Rb2CuF5 (Pnma) was studied in DFT (r2SCAN), where its density equals 4.33 g/cm³, its energy above competing phases equals -78 meV/atom and its cohesive energy equals 3.65 eV/atom.
Within r2SCAN+rVV10, CuNb2Te4 (P21/m) is found to have an energy of formation of -0.45 eV/atom.
Within r2SCAN+rVV10, BaMg2Ga2N4 (Cm) is found to have a density of 5.31 g/cm³, an energy above competing phases of -25 meV/atom and a cohesive energy of 4.31 eV/atom.
the (001) Zn2Si2SbP3 surface (C2) was studied in DFT (r2SCAN), where its surface energy equals 0.73 J/m2.